| Crystal | Space group | System | observed | Method | Computed bandgap [eV] |
|---|---|---|---|---|---|
| SrMg2H6 | P4/mmm | under an applied pressure of 12 GPa | - | DFT (r2SCAN) | 3.15 |
| chalcopyrite CdGeP2 | I-42d | - | band gap = 1.72 eV (chalcopyrite) | B1WC | 1.67 |